r2SCAN meta-GGA predicts that Fe2ScB2 (#139) has a 400–700 nm absorption cross section per volume of a sphere in water in the small-particle limit of 14 μm²/μm³ and a 700–1350 nm absorption cross section per volume of a sphere in water in the small-particle limit of 4.7 μm²/μm³.
r2SCAN+rVV10 predicts that Na3PoS2 (#72) has a 400–700 nm absorption cross section per volume of a sphere in water in the small-particle limit of 14 μm²/μm³ and a 700–1350 nm absorption cross section per volume of a sphere in water in the small-particle limit of 8.1 μm²/μm³.
r2SCAN+rVV10 gives ZnCsSbTe3 (#63) a 400–700 nm absorption cross section per volume of a sphere in water in the small-particle limit of 12 μm²/μm³ and a 700–1350 nm absorption cross section per volume of a sphere in water in the small-particle limit of 2.4 μm²/μm³.
r2SCAN meta-GGA predicts that Cu4Ni2Zr3 (#189) has a 400–700 nm absorption cross section per volume of a sphere in water in the small-particle limit of 14 μm²/μm³ and a 700–1350 nm absorption cross section per volume of a sphere in water in the small-particle limit of 5.8 μm²/μm³.
r2SCAN meta-GGA predicts that Au2LaCa2 (#59) has a 400–700 nm absorption cross section per volume of a sphere in water in the small-particle limit of 46 μm²/μm³ and a 700–1350 nm absorption cross section per volume of a sphere in water in the small-particle limit of 6.5 μm²/μm³.
r2SCAN meta-GGA predicts that InRu3Zr2 (#123) has a 400–700 nm absorption cross section per volume of a sphere in water in the small-particle limit of 8.7 μm²/μm³ and a 700–1350 nm absorption cross section per volume of a sphere in water in the small-particle limit of 5.4 μm²/μm³.
r2SCAN meta-GGA gives Ir3W2Mg (#123) a 400–700 nm absorption cross section per volume of a sphere in water in the small-particle limit of 9.8 μm²/μm³ and a 700–1350 nm absorption cross section per volume of a sphere in water in the small-particle limit of 4.9 μm²/μm³.
r2SCAN meta-GGA gives PtRu2La5 (#140) a 400–700 nm absorption cross section per volume of a sphere in water in the small-particle limit of 14 μm²/μm³ and a 700–1350 nm absorption cross section per volume of a sphere in water in the small-particle limit of 4.2 μm²/μm³.